PBEsol run on perovskite-structured BaZrO₃, (001) film at +3% biaxial strain, space group Ima2, pseudocubic axes a ≤ b, single domain at 0 K and fixed strain (remark: not checked against measurements; functionals disagree on how polar it is; the cell is polar, so this may be a frozen ferroelectric's response) finished: cross-plane relative permittivity ε_r from the D–E chord between ±1 MV/cm = 40.6, induced polarization along the film normal at E = 1 MV/cm = 3.50 μC/cm², electrostatic energy density stored at 1 MV/cm along the film normal = 1.75 J/cm³
r2SCAN+rVV10 with PBEsol's Born charges and ε∞ run on perovskite-structured LaAlO₃, (001) film at +3% biaxial strain, space group Imma, pseudocubic axes a ≤ b, single domain at 0 K and fixed strain (remark: not checked against measurements) finished: cross-plane relative permittivity ε_r from the D–E chord between ±1 MV/cm = 23.5, induced polarization along the film normal at E = 1 MV/cm = 2.00 μC/cm², electrostatic energy density stored at 1 MV/cm along the film normal = 1.00 J/cm³